According to r2SCAN, an In atom (with a share of the trapped electrons; neighbours O at 2.11, 2.26, 2.28 and 2.52 Å; nearest metal Ga at 2.64 Å; 2.87 Å from the defect) at interstitial H (charge -1; as a hydroxyl; nearest metals Ga at 2.4 Å, Ga at 2.4 Å, In at 2.6 Å, In at 2.7 Å and In at 2.9 Å) in a-InGaZnO$_4$ model prepared by cooling at 3 K/ps (remark: such values missed their lab check, which had only other elements; a learned potential made the glass; metals trap two of the electrons, and in HSE06 such forms are almost never as stable as charge +1) has a quadrupole coupling C_Q of ¹¹⁵In of -417 MHz and a field-gradient asymmetry η of 0.65.